First-principles data

gas-phase reaction AlMeF2 → AlMeF + F | a collision-limit estimate on CCSD(T)//PBE0-D3(BJ) (remark: not checked against measurements) | log10(k∞,max/s⁻¹) at 200 °C: -56.1 | log10(k∞,max/s⁻¹) at 300 °C: -43.3 | log10(k∞,max/s⁻¹) at 400 °C: -34.4
the gas-phase reaction InMeF2 → InF2 + Me | a collision-limit estimate on ωB97M(2)//PBE0-D3(BJ) (remark: not checked against measurements) | log10(k∞,max/s⁻¹) at 200 °C: -12.1 | log10(k∞,max/s⁻¹) at 300 °C: -6.9 | log10(k∞,max/s⁻¹) at 400 °C: -3.2
gas-phase reaction YCl3(py) → YCl3 + pyridine, py: pyridine | a collision-limit estimate on ωB97M(2)//PBE0-D3(BJ) (remark: not checked against measurements) | log10(k∞,max/s⁻¹) at 200 °C: 0.2
gas-phase reaction TaF5(PH3) → TaF5 + PH3 | a collision-limit estimate on ωB97M-V//PBE0-D3(BJ) (remark: not checked against measurements) | log10(k∞,max/s⁻¹) at 200 °C: 10.8 | log10(k∞,max/s⁻¹) at 300 °C: 11.9 | log10(k∞,max/s⁻¹) at 400 °C: 12.6
gas-phase reaction CoMe(CO)4 → CoMe(CO)3 + CO | a collision-limit estimate on ωB97M(2)//PBE0-D3(BJ) (remark: not checked against measurements; a ground state's spin is unsure) | log10(k∞,max/s⁻¹) at 200 °C: -0.6 | log10(k∞,max/s⁻¹) at 300 °C: 2.7
the gas-phase reaction Mg(OAc)2 → Mg(OAc) + OAc | a collision-limit estimate on ωB97M(2)//PBE0-D3(BJ) (remark: not checked against measurements) | log10(k∞,max/s⁻¹) at 200 °C: -39.0 | log10(k∞,max/s⁻¹) at 300 °C: -28.8 | log10(k∞,max/s⁻¹) at 400 °C: -21.6
gas-phase reaction Zr(SiH3)4 → Zr(SiH3)3 + SiH3 | a collision-limit estimate on ωB97M(2)//PBE0-D3(BJ) (remark: not checked against measurements) | log10(k∞,max/s⁻¹) at 300 °C: -2.4 | log10(k∞,max/s⁻¹) at 400 °C: 0.6
gas-phase reaction ReCp(CO)2(NCMe) → ReCp(CO)2 + MeCN, NCMe: acetonitrile | a collision-limit estimate on ωB97M(2)//PBE0-D3(BJ) (remark: not checked against measurements) | log10(k∞,max/s⁻¹) at 200 °C: -2.1 | log10(k∞,max/s⁻¹) at 300 °C: 1.4
gas-phase reaction Y(SiH3)3 → Y(SiH3)2 + SiH3 | a collision-limit estimate on ωB97M(2)//PBE0-D3(BJ) (remark: not checked against measurements) | log10(k∞,max/s⁻¹) at 200 °C: -8.3 | log10(k∞,max/s⁻¹) at 300 °C: -3.8 | log10(k∞,max/s⁻¹) at 400 °C: -0.7
the gas-phase reaction Ti(OMe)3(OEt) → Ti(OMe)3 + OEt | a collision-limit estimate on ωB97M(2)//PBE0-D3(BJ) (remark: not checked against measurements) | log10(k∞,max/s⁻¹) at 200 °C: -23.1 | log10(k∞,max/s⁻¹) at 300 °C: -15.4 | log10(k∞,max/s⁻¹) at 400 °C: -10.1
gas-phase reaction GaCl2(Me-amd) → GaCl2 + Me-amd, Me-amd: N,N'-dimethylacetamidinato | a collision-limit estimate on ωB97M-V//PBE0-D3(BJ) (remark: not checked against measurements) | log10(k∞,max/s⁻¹) at 200 °C: -24.1 | log10(k∞,max/s⁻¹) at 300 °C: -16.3 | log10(k∞,max/s⁻¹) at 400 °C: -10.9
gas-phase reaction IrH(PF3)4 → IrH(PF3)3 + PF3 | a collision-limit estimate on ωB97M(2)//PBE0-D3(BJ) (remark: not checked against measurements) | log10(k∞,max/s⁻¹) at 200 °C: 0.8
gas-phase reaction [La(OMe)3]2 → 2 La(OMe)3 | a collision-limit estimate on CCSD(T)//PBE0-D3(BJ) (remark: not checked against measurements) | log10(k∞,max/s⁻¹) at 300 °C: -1.2 | log10(k∞,max/s⁻¹) at 400 °C: 1.8
gas-phase reaction Ru(CO)4 → Ru(CO)3 + CO | a collision-limit estimate on r2SCAN-D4//PBE0-D3(BJ) (remark: not checked against measurements) | log10(k∞,max/s⁻¹) at 200 °C: -2.3 | log10(k∞,max/s⁻¹) at 300 °C: 1.2 | log10(k∞,max/s⁻¹) at 400 °C: 3.7
gas-phase reaction GaF3(py) → GaF3 + pyridine, py: pyridine | a collision-limit estimate on CCSD(T)//PBE0-D3(BJ) (remark: not checked against measurements) | log10(k∞,max/s⁻¹) at 200 °C: -0.8 | log10(k∞,max/s⁻¹) at 300 °C: 2.5
gas-phase reaction Cu(acac)(CNMe) → Cu(acac) + CNMe, CNMe: methyl isocyanide, acac: acetylacetonato | a collision-limit estimate on PBE0-D3(BJ) (remark: not checked against measurements) | log10(k∞,max/s⁻¹) at 200 °C: -2.6 | log10(k∞,max/s⁻¹) at 300 °C: 0.9 | log10(k∞,max/s⁻¹) at 400 °C: 3.3